| Crystal | Symmetry | System | Method | Remark | Result |
|---|---|---|---|---|---|
| La6SbBi5 | #12 | - | PET-OMAD-S (machine-learned potential) | doubtful: it relaxed to a cell whose proportions differ from the given one's by over 8% | formation enthalpy -0.9 eV per atom |
| LuAg4 | #12 | neutral Lu-on-Ag antisite defect, 30 atoms/cell | r²SCAN | - | density of states within about 0.4 eV of the Fermi energy 0.307 states/eV per atom |
| UMoC2 | #62 | - | MACE-MPA-0 (machine-learned potential) | - | formation enthalpy -0.4 eV per atom |
| NbFe2In | #225 | (110) surface, 8.6-Å-thick slab | PET-OMat-S (machine-learned potential) | - | E_surf 1.8 J/m² |